| Formula | Case | Method | Remark | net Bader charge of the reacting Ti atom at the TS [e] | net Bader charge of the reacting Hf atom at the TS [e] | net Bader charge of the reacting N atom at the TS [e] |
|---|---|---|---|---|---|---|
| bare TiN(100) surface | reaction Hf(NMe2)4 → Hf(NMe2)3* + NMe2* (Hf(NMe2)4 = tetrakis(dimethylamido)hafnium), 1.16 nm² cell | r2SCAN+rVV10 | crowded by its periodic images | 1.86 | 2.21 | -1.20 |